Computed values

| Compound | Case | Theory | Remark | Result |
|---|---|---|---|---|
| amorphous SiO2 with 4.1 OH per nm² | reaction O-H* + Ru(cymene)(chd) → O-Ru(chd)(cymene·H)* (Ru(cymene)(chd) = (1,3-cyclohexadiene)(p-cymene)ruthenium) at a full inhibitor layer of (dimethylamino)trimethylsilane (bound by SiMe3(NMe2) + H* → SiC3H9* + C2H7N; 2.8 per nm²), 1.45 nm² cell | r2SCAN+rVV10 | not checked against measurements; from a constrained structure, not a true saddle; includes a rearrangement of the surface; one patch of a glass that a learned potential made; the slab has a lower form | ETS relative to the separated reactants 3.84 eV; energy barrier with respect to the adsorbed state 4.52 eV; transition-state destabilization by the inhibitor (positive if raised), inhibited minus uninhibited surface at their respective best sites 3.55 eV |
| β-Si3N4(0001) with 6.0 Si-H/nm² and 6.0 NH/nm² | reaction RuO4 → RuO4(H)* (in which the surface's Si-H bond parts, with what it took from the surface in brackets), 1.50 nm² surface unit cell | rev-vdW-DF2//r2SCAN+rVV10 | r2SCAN+rVV10 missed its lab check on barriers; the path was followed in a higher electronic state | ETS relative to the separated reactants -0.07 eV |
| clean Si(001)-(2×1) with a subsurface C atom under the reaction site | reaction PH3(g) → PH2* + H* (dissociative adsorption) at the two atoms of one dimer (bare Si and bare Si), surface cell area 2.36 nm² | RPBE//r2SCAN+rVV10 | r2SCAN+rVV10 missed its lab check on barriers | ETS relative to separated reactants 0.02 eV; reverse activation energy 1.91 eV |
| bare Ru(0001) | reaction Ta(NMe2)5 → Ta(NMe2)4* + NMe2* (Ta(NMe2)5 = pentakis(dimethylamido)tantalum) at a full inhibitor layer of aniline (bound by aniline → C6H6N* + ½ H2; 1.9 per nm²), less one molecule per cell,, 1.57 nm² cell | r2SCAN+rVV10 | not checked against measurements; an unconfirmed saddle | ETS relative to the separated reactants -0.88 eV; energy barrier with respect to the adsorbed state 0.51 eV; transition-state destabilization by the inhibitor (positive if raised), inhibited minus uninhibited surface at their respective best sites 1.44 eV |
| clean (110) facet of Mo | reaction Mo(NtBu)2(NMe2)2 → Mo(NtBu)2(NMe2)* + NMe2* (Mo(NtBu)2(NMe2)2 = bis(tert-butylimido)bis(dimethylamido)molybdenum) at a full inhibitor layer of butanal (bound by butanal → C4H7O* + ½ H2; 5.9 per nm²), less one molecule per cell,, 1.54 nm² surface unit cell | r2SCAN+rVV10 | not checked against measurements; a structure isn't fully relaxed; from a constrained structure, not a true saddle | ETS relative to the separated reactants 4.65 eV; energy barrier with respect to the adsorbed state 5.38 eV; transition-state destabilization by the inhibitor (positive if raised), inhibited minus uninhibited surface at their respective best sites 9.30 eV |
| bare Cu(111) | reaction Hf(NEtMe)4 → C12H31HfN4* + H* (by C-H scission; Hf(NEtMe)4 = tetrakis(ethylmethylamido)hafnium) at a full inhibitor layer of 3-hexyne (bound by hexyne → C6H9* + ½ H2; 2.7 per nm²), 1.48 nm² cell | optB88-vdW//r2SCAN+rVV10 | not checked against measurements; an unconfirmed saddle; the inhibitors move aside, over an unknown barrier | ETS relative to the separated reactants 0.61 eV; energy barrier with respect to the adsorbed state 1.64 eV; transition-state destabilization by the inhibitor (positive if raised), inhibited minus uninhibited surface at their respective best sites 1.53 eV |
| hydroxylated m-ZrO2(-111) surface (4.5 bridging OH/nm²) | reaction MoCl5 → MoCl4* + Cl* at a full inhibitor layer of aniline (bound by aniline + OH* → C6H6N* + H2O; 2.3 per nm²), less one molecule per cell,, 1.33 nm² surface unit cell | r2SCAN+rVV10 | not checked against measurements | ETS relative to the separated reactants -2.17 eV; energy barrier with respect to the adsorbed state 0.53 eV; transition-state destabilization by the inhibitor (positive if raised), inhibited minus uninhibited surface at their respective best sites 0.77 eV; ΔE_rxn (separated reactants → adsorbed products) -2.60 eV |
| amorphous Si44O66 cell representing SiOₓ at x = 1.5 | reaction Si-O + HF → Si-F + H-O of one molecule with one Si-O bond, at one 1.65 Å bond picked for a low product, with the attacked Si bonded to 2 O and 2 Si, and the leaving O to 2 Si at an angle of 153° to the bond | r2SCAN on r2SCAN+rVV10 geometries | barely checked against measurements; the glass is a bond-switching model; probably about 0.2 eV too low, to judge by coupled cluster on molecules | transition state energy ETS (referenced to the free gas and pristine glass) 0.62 eV; activation barrier ΔE‡ referenced to the molecule's most stable precursor state at the bond 0.91 eV |
| amorphous Al2O3 with 7.2 OH/nm² | reaction O-H* + Ru(tmm)(CO)3 → O-Ru(CO)3(tmm·H)* (Ru(tmm)(CO)3 = tricarbonyl(trimethylenemethane)ruthenium) at a full inhibitor layer of butylphosphonic acid (bound by BuPO3H2 + OH* → PC4H10O3* + H2O; 5.4 per nm²), 1.11 nm² surface unit cell | r2SCAN+rVV10 | not checked against measurements; a structure isn't fully relaxed; from a constrained structure, not a true saddle; one patch of a glass that a learned potential made; the reference layer relaxed to a lower form; the slab has a lower form | ETS relative to the separated reactants 13.06 eV; energy barrier with respect to the adsorbed state 13.64 eV; transition-state destabilization by the inhibitor (positive if raised), inhibited minus uninhibited surface at their respective best sites 12.59 eV |
| Y2Si2O7 (amorphous) | reaction Si-O + H2O → Si-OH + H-O of one molecule with one Si-O bond, for one 1.62 Å Si–O bond chosen for a low-energy transition state, attacked Si bonded to 4 O, leaving O bonded to 1 Si and 2 Y at 94° and 126° to that bond | r2SCAN+rVV10 | barely checked against measurements; a learned potential made the glass; other bonds change too; probably about 0.2 eV too low, to judge by coupled cluster on molecules; the search is unsure in glasses with a metal; the attacked bond doesn't fully break | transition state energy ETS (referenced to the free gas and pristine glass) 0.22 eV |
| amorphous HfO2 with 6.7 OH/nm² | reaction O-[C4H12NSi]* + HfCp(NMe2)3 → O-Hf(C5H5)(NMe2)2* + [C4H12NSi]NMe2 (HfCp(NMe2)3 = (cyclopentadienyl)tris(dimethylamido)hafnium) at a full inhibitor layer of bis(dimethylamino)dimethylsilane (bound by SiMe2(NMe2)2 + H* → SiC4H12N* + C2H7N; 1.7 per nm²), 1.19 nm² surface unit cell | rev-vdW-DF2//r2SCAN+rVV10 | not checked against measurements; a higher saddle may lie on the way; an unconfirmed saddle; one patch of a glass that a learned potential made; other bonds change too | ETS relative to the separated reactants 1.46 eV; energy barrier with respect to the adsorbed state 2.07 eV |
| bare W(110) | reaction Hf(NMe2)4 → C8H23HfN4* + H* (by C-H scission; Hf(NMe2)4 = tetrakis(dimethylamido)hafnium) at a full inhibitor layer of 3-hexyne (bound by hexyne → C6H9* + ½ H2; 3.4 per nm²), less one molecule per cell,, 1.48 nm² cell | r2SCAN+rVV10 | not checked against measurements | ETS relative to the separated reactants -0.18 eV; energy barrier with respect to the adsorbed state 0.71 eV; transition-state destabilization by the inhibitor (positive if raised), inhibited minus uninhibited surface at their respective best sites 3.44 eV; ΔE_rxn (separated reactants → adsorbed products) -0.93 eV |
| TiN(100) (clean surface) | reaction [C2H3O2]* + MoOCl4 → Cl* + [C2H3O2]MoOCl3* at a full inhibitor layer of acetic acid (bound by AcOH → C2H3O2* + ½ H2; 5.6 per nm²), 1.78 nm² surface unit cell | optB88-vdW//r2SCAN+rVV10 | not checked against measurements; an unconfirmed saddle | ETS relative to the separated reactants 0.22 eV |
| bare C54-TiSi2(001) | reaction HfCl4 → HfCl3* + Cl* at a full inhibitor layer of butylphosphonic acid (bound by BuPO3H2 → PC4H10O3* + H*; 3.8 per nm²), less one molecule per cell,, 1.57 nm² cell | optB88-vdW//r2SCAN+rVV10 | not checked against measurements; an unconfirmed saddle; other bonds change too; the slab has a lower form | ETS relative to the separated reactants -1.58 eV; energy barrier with respect to the adsorbed state 0.43 eV; transition-state destabilization by the inhibitor (positive if raised), inhibited minus uninhibited surface at their respective best sites 1.64 eV |
| a-SiCN:H (39 at.% H, Si36N22C28H54) | reaction Si-C + NH3 → Si-NH2 + H-C of one molecule with one Si-C bond, lowest of all such bonds tested | PBE0-D3(BJ) on r2SCAN+rVV10 geometries | barely checked against measurements; the glass is a bond-switching model; probably about 0.2 eV too low, to judge by coupled cluster on molecules | transition state energy ETS (referenced to the free gas and pristine glass) 0.47 eV |
| amorphous Ta2O5 with 4.7 OH/nm² | reaction [C2H5O]* + MoO2Cl2 → Cl* + [C2H5O]MoO2Cl at a full inhibitor layer of ethanol (bound by EtOH + OH* → C2H5O* + H2O; 4.7 per nm²), 1.27 nm² surface unit cell | HSE06-D3(BJ)//r2SCAN+rVV10 | not checked against measurements; from a constrained structure, not a true saddle; one patch of a glass that a learned potential made; the products lie above the transition state; the slab has a lower form | ETS relative to the separated reactants -0.61 eV |